NaFePO4 in Pnma by r²SCAN+U and HSE06 → highest LO frequency of the IR-active modes 1150 cm⁻¹
MnAl2AsO8 in Cmmm, T/K = 600 by r²SCAN+U → frequency below which phonons contribute 50% of κL in 100 nm grains 162 cm⁻¹, frequency below which phonons contribute 90% of κL in 100 nm grains 399 cm⁻¹
La2CoIrO6 in P21/c by r²SCAN+U → r.m.s. amplitude of vibration of lanthanum parallel to the a axis at 298 K 0.080 Å, root-mean-square displacement of lanthanum atoms along b at 298 K 0.078 Å, rms vibrational amplitude of lanthanum in the c direction at 298 K 0.076 Å, r.m.s. amplitude of vibration of cobalt parallel to the a axis at 298 K 0.074 Å, root-mean-square displacement of cobalt atoms along b at 298 K 0.072 Å, rms vibrational amplitude of cobalt in the c direction at 298 K 0.068 Å
hexagonal Mn3Ga by DFT-r2SCAN → rms vibrational amplitude of manganese in the c direction at 298 K 0.078 Å, rms displacement of Mn perpendicular to c at 298 K 0.084 Å, rms vibrational amplitude of gallium in the c direction at 298 K 0.075 Å, rms displacement of Ga perpendicular to c at 298 K 0.082 Å
MgNiCoF6 in P-31c, at 600 K by r²SCAN+U → intragranular κ_lat along the a axis (grain size 100 nm) 3.5 W/(m·K), lattice thermal conductivity along the b axis within a single 100 nm grain 3.5 W/(m·K), c-axis κph within one 100 nm crystallite 3.1 W/(m·K)
Mg3ZnO4 in Pm-3m, T/K = 600 by DFT-r2SCAN → phonon frequency below which 50% of the heat is carried 85 cm⁻¹, phonon frequency below which 90% of the heat is carried 373 cm⁻¹
BaTiS4 in C2/c by r²SCAN+rVV10 and r²SCAN → effective LO phonon energy ħω_LO 26 meV
pyrite-type nickel diarsenide in Pa-3, conduction-band electrons by r²SCAN with spin–orbit coupling (remark: The undoped crystal's own electrons and holes change the coefficient by 10 μV/K or more up to 10²¹ per cm³ at 300 K, up to 10²¹ at 600 K and up to 10²¹ at 900 K, and the second set's often at heavier doping and lower temperature too. Those values, of which some even have their sign reversed, hang on the overlap, and on giving electrons and holes the same relaxation time. r2SCAN can close a real gap. HSE06 gives these bands no gap) → thermoelectric power at 900 K and a carrier density of 1e+18 cm⁻³ 40 μV K⁻¹, thermoelectric power at 900 K and a carrier density of 1e+19 cm⁻³ 40 μV K⁻¹, thermoelectric power at 900 K and a carrier density of 1e+20 cm⁻³ 37 μV K⁻¹, thermoelectric power at 900 K and a carrier density of 1e+21 cm⁻³ 8 μV K⁻¹
bismuth indate in R3c, T/K = 300 by DFT-r2SCAN → lattice thermal conductivity κL in the a direction 4.0 W/(m·K), κph ∥ b 4.0 W/(m·K), c-axis lattice thermal conductivity 4.2 W/(m·K)
Al4Cr2O9 in P-3c1 by r²SCAN+U → rms atomic displacement of aluminum per Cartesian direction at 298 K 0.054 Å, rms atomic displacement of chromium per Cartesian direction at 298 K 0.048 Å, rms atomic displacement of oxygen per Cartesian direction at 298 K 0.058 Å
RbNa5Be8O11 in P-1 by DFT-r2SCAN → heat capacity per unit mass at constant volume and 298 K 0.918 J/g·K
epsilon-hafnium dihydride, conduction-band electrons by r²SCAN with spin–orbit coupling (remark: The undoped crystal's own electrons and holes change the coefficient by 10 μV/K or more up to 10²¹ per cm³ at 300 K, up to 10²¹ at 600 K and up to 10²¹ at 900 K, and the second set's often at heavier doping and lower temperature too. Those values hang on the overlap, and on giving electrons and holes the same relaxation time. r2SCAN can close a real gap. HSE06 gives these bands no gap) → thermoelectric power at 600 K and a carrier density of 1e+18 cm⁻³ -10 μV K⁻¹, thermoelectric power at 600 K and a carrier density of 1e+19 cm⁻³ -10 μV K⁻¹, thermoelectric power at 600 K and a carrier density of 1e+20 cm⁻³ -11 μV K⁻¹, thermoelectric power at 600 K and a carrier density of 1e+21 cm⁻³ -14 μV K⁻¹